formula & space group & theory & remark & mean electron effective mass [m_e] \\
\hline
monoclinic W$_{3}$MoS$_{7}$O & No. 6 & HSE06+D3(BJ) & doubtful & 0.53 \\
monoclinic Ga$_{2}$InAsS$_{3}$ & No. 8 & r2SCAN+rVV10 & - & 0.16 \\
HfTa2WO10 & P4mm & PBEsol+U & - & 0.91 \\
monoclinic SrCaSn$_{2}$TeS$_{3}$ & No. 6 & HSE06 & doubtful & 0.61 \\
tetragonal strontium hafnium selenide (Sr$_{2}$HfSe$_{4}$) & No. 139 & r2SCAN & doubtful & 0.23 \\
monoclinic InAlSTe & No. 6 & PBEsol & - & 0.22 \\
tetragonal YScO$_{2}$H$_{2}$ & No. 115 & r2SCAN & - & 0.91 \\
rhombohedral In$_{4}$GaAsP$_{4}$ & No. 160 & HSE06 & - & 0.08 \\
monoclinic ZrPt$_{2}$S$_{4}$Se$_{2}$ & No. 8 & LDA & doubtful: the cells may differ in a second way, such as a distortion that only some of them made, so their differences needn't come from the stated change & 0.68 \\
MgCd4ZnO6 & Pm & PBEsol & - & 0.18 \\
tetragonal Rb$_{2}$KTeH & No. 123 & mTASK & - & 0.48 \\
monoclinic magnesium silver aluminum telluride (MgAgAlTe$_{3}$) & No. 8 & SCAN & - & 0.17 \\
Lu2Sc2S3O4 & Amm2 & r2SCAN & - & 0.36 \\
tetragonal ordered Hg$_{0.5}$Zn$_{0.5}$Se & No. 115 & r2SCAN & - & 0.04 \\
trigonal GaB$_{2}$P$_{3}$ & No. 156 & HISS & - & 0.31 \\
trigonal Cd$_{3}$ZnSTe$_{3}$ & No. 156 & HISS+SOC & - & 0.15 \\